First-principles data

crystal & functional & C-H distance in the transition state (breaking bond) [Å] & H-O distance in the transition state (forming bond) [Å] & magnitude of the transition state's imaginary frequency (rigid slab) [cm-1] & net Bader charge on the adsorbate in the transition state [e] & zero-point correction to the forward barrier [eV] \\
\hline
step in which adsorbed CH$_{2}$C(CH$_{2}$)CH$_{2}$O and adsorbed O react to give adsorbed CH$_{2}$C(CH$_{2}$)CHO and adsorbed OH on Ru(0001) & rev-vdW-DF2 & 1.49 & 1.30 & 1419 & -1.40 & -0.10 \\